amorphous InGaZnO4 of low density (5.24 g/cm³), O atom (bonded to 1 Ga and 2 Zn; 3.61 Å from the defect) at an O vacancy holding two H (charge +2; as one H on metal and a hydroxyl; the missing O was bonded to 1 In, 1 Ga and 1 Zn; nearest metals Ga at 1.6 Å, Zn at 2.0 Å, Zn at 3.0 Å, In at 3.0 Å and In at 3.6 Å) | LAK on r²SCAN geometries (remark: such values missed their lab check; a learned potential made the glass; the sign means little, as η is near 1) | ¹⁷O quadrupolar coupling constant C_Q 4.27 MHz